Computed values

Au on Si's site next to Sb on Si's site in diamond cubic Si (space group Fd-3m) (charge -1, spin 1/2, about Cs symmetry) was studied in r²SCAN on HSE06 geometries, where its combined contribution of all gold atoms to the net spin magnetisation equals 0.18 electrons, its combined contribution of all antimony atoms to the net spin magnetisation equals 0.00 electrons and its combined contribution of all silicon atoms to the net spin magnetisation equals 0.81 electrons.
Au on Zr's site in monoclinic ZrO2 (space group P21/c) (charge -2, spin 1/2, about C1 symmetry) was studied in HSE, where its combined contribution of all gold atoms to the net spin magnetisation equals 0.55 electrons, its combined contribution of all oxygen atoms to the net spin magnetisation equals 0.43 electrons and its combined contribution of all zirconium atoms to the net spin magnetisation equals 0.03 electrons.
Within r²SCAN on HSE06 geometries, the Au_Si defect in 4H-SiC (4H polytype, charge -2, spin 1/2, on the hexagonal site of Si, about Cs symmetry) is found to have a combined contribution of all gold atoms to the net spin magnetisation of 0.24 electrons, a combined contribution of all carbon atoms to the net spin magnetisation of 0.68 electrons and a combined contribution of all silicon atoms to the net spin magnetisation of 0.08 electrons.